Computed values

[DFT-r2SCAN] PtSi3As2 (P1): refractive index n for polarisation along θ = 82° from z, φ = −155° from x = 4.160, refractive index n for polarisation along θ = 8° from z, φ = 26° from x = 4.391, refractive index n for polarisation along θ = 90° from z, φ = −65° from x = 4.454
[DFT-r2SCAN] AgGaGeO4 (I-4, #82): no = 1.839, refractive index for polarisation parallel to the c-axis = 1.817
[DFT-r2SCAN] Ba12Cl5F19 (P-62m, #189): no = 1.612, refractive index for polarisation parallel to the c-axis = 1.620
[r²SCAN and r²SCAN+rVV10] AgInGeTe4 (I-4, #82): no = 3.336, refractive index for polarisation parallel to the c-axis = 3.344
[DFT-r2SCAN] Sr3La(CN2)2F5 (Cm): refractive index n for polarisation along θ = 75° from z, φ = 180° from x = 1.659, refractive index n for polarisation along θ = 15° from z, φ = 0° from x = 1.719, refractive index nb (E ∥ b) = 1.864
[DFT-r2SCAN] BeCN2 (I-4m2, #119): no = 1.627, refractive index for polarisation parallel to the c-axis = 2.277
[r²SCAN and r²SCAN+rVV10] Al2BiSb (I-42d, #122): no = 3.465, refractive index for polarisation parallel to the c-axis = 3.465
[r²SCAN and r²SCAN+rVV10] ordered CdTe0.5S0.5 (P-4m2, #115): no = 2.587, refractive index for polarisation parallel to the c-axis = 2.573